Formula	Symmetry	Case	Functional	Remark	Result
OsAl	Pm-3m	In on Al's site	DFT (r2SCAN)	not checked against measurements	heat of solution of indium (references: bulk In and bulk Al) 2.61 eV
Mo2C (molybdenum hemicarbide)	Pbcn	Rh replacing C (Rh_C)	DFT (r2SCAN)	not checked against measurements	Rh impurity formation energy, referenced to bulk Rh and diamond 4.72 eV
HfB2 (hafnium diboride)	P6/mmm	W replacing Hf (W_Hf), rich limits from the elemental reference phases or the onset of spontaneous vacancy formation, neglecting secondary compound phases	PBEsol on r²SCAN geometries	not checked against measurements; may not be converged with the cell's size	W impurity formation energy in the Hf-rich limit, referenced to bulk W 2.73 eV; W impurity formation energy in the B-rich limit, referenced to bulk W -0.51 eV
Ni interstitial in a-Y2O3	-	in charge state +2, EF = (E_VBM + E_CBM)/2, averaged over the most favourable site per cell	PBEsol on r²SCAN geometries	not checked against measurements; a learned potential made the glass; an electronic state is unsure; the glass settled further in some cells	incorporation energy with respect to bulk Ni 1.60 eV; dissolution energy with respect to a free Ni atom -3.86 eV
Ni2Si (dinickel silicide)	Pnma	P in an interstitial position (P_i), most stable site, P takes a site of Si and pushes that atom out, P next to 9 Ni, host Ni/Si displaced off the lattice sites, P taken from PH3 with release of H2	PBEsol on rescaled r²SCAN geometries	not checked against measurements; the lowest interstitial has a host atom off its site, which may take a high barrier to reach; in the undisturbed crystal it would dissolve less, bind to vacancies more strongly and perhaps move faster	E_sol (no ZPE) 3.04 eV; solution energy including r2SCAN zero-point energy 2.88 eV